Simulation summary

When C13H10Cl2N2O (#15) is calculated with r2SCAN with spin–orbit coupling, the valence-band spin splitting is 0.00 meV, the valence-band spin-splitting strength αv is 0.00 eV Å, the conduction band spin-splitting energy is 0.00 meV and the conduction-band spin-splitting coefficient α is 0.00 eV Å. When WCo5Pt6 (Cmmm) is calculated with r²SCAN, the free-carrier plasma frequency is 3.70 eV, the rms electron group velocity at EF is 3.75 ×10⁵ m/s, the ρ0λ product is 15.4 ×10⁻¹⁶ Ω m², the lowest free-carrier plasma energy is 3.54 eV, the maximum plasma energy ħω_p is 3.81 eV and the resistivity–mean free path product along the best axis is 14.7 ×10⁻¹⁶ Ω m². When Sr2PdPtO6 (#148) is calculated with r²SCAN, the CBM effective mass is 2.10 m0. When Y3ZrNi8 (R3m) is calculated with r²SCAN, the partial DOS of Y 4d states at EF per eV and Y atom is 0.42, the partial DOS of Zr 4d states at EF per eV and Zr atom is 0.69 and the partial DOS of Ni 3d states at EF per eV and Ni atom is 0.38. We ran r²SCAN on Sr2MnAs2 (#72) and found that its ⟨μ_spin(Mn)⟩ including induced moments is 4.74 μ_B. When Li6AuSn (#166) is calculated with r²SCAN, the hyperbolic window width is 0.20 eV and the average interband ε₂ between 800 and 2500 nm is 19. We ran r2SCAN+rVV10 on FeO(O2)(SO4) (#2) and found that its cell volume per atom is 13.1 A^3/atom. We ran r²SCAN on La2AgO2 (#139) and found that its ε2 at 3 eV excluding the intraband (Drude) term is 4.6 and its ε2 at 5 eV excluding the intraband (Drude) term is 3.7. When Ac3ONSe2 (#12) is calculated with r2SCAN+rVV10, the ΔHf is -2.53 eV per atom. When iridium-193 Mössbauer spectra of Ca2Ir2Pt (#71) is calculated with r²SCAN, the chemical isomer shift of Ir relative to iridium metal is 2.01 mm/s. When C4H3Cl2NS (#14) is calculated with r2SCAN+rVV10 shifted to the HSE06 gap, the refractive index at 589 nm in a direction 25° from the a axis is 1.63, the real part of the refractive index for E ∥ b at 589 nm is 1.92 and the refractive index at 29° from [001] at a wavelength of 589 nm is 2.06. When RbBeInF4 (#11) is calculated with r²SCAN, the electron effective mass mn* (density of states) is 2.3 m0, the effective density of states in the conduction band at 300 K is 8.6e+19 per cm³, the energy of the next conduction band above the lowest one is 0.63 eV, the mh is 1.3 m0, the hole DOS mass mdh is 3.0 m0 and the effective density of states in the valence band at 300 K is 1.3e+20 per cm³. We ran r2SCAN with spin–orbit coupling on CsKMnBr4 (#11) and found that its magneto-crystalline anisotropy energy density K_MCA is 0.014 MJ/m³ and its magneto-crystalline anisotropy energy E_MCA is 0.022 meV per magnetic atom. We ran r²SCAN on Zr3NbN3 (#63) and found that its electric field gradient (EFG) Vzz at niobium nuclei is -6.07 ×10²¹ V/m², its niobium electric field gradient (EFG) asymmetry parameter is 0.34, its size of the Nb NMR quadrupolar coupling CQ is 46.9 MHz and its highest ν_NQR(Nb) is 7.75 MHz. When Ca2Ru2GeSi (P4mm) is calculated with r²SCAN, the ε2 at 0.5 eV excluding the intraband (Drude) term is 2.4, the ε2 at 0.75 eV excluding the intraband (Drude) term is 13, the ε2 at 1 eV excluding the intraband (Drude) term is 34, the ε2 at 1.25 eV excluding the intraband (Drude) term is 26, the ε2 at 1.5 eV excluding the intraband (Drude) term is 20 and the ε2 at 2 eV excluding the intraband (Drude) term is 14. When K2PbZnCl6 (#148) is calculated with r2SCAN with spin–orbit coupling, the r2SCAN-calculated gap including spin-orbit effects is 3.18 eV.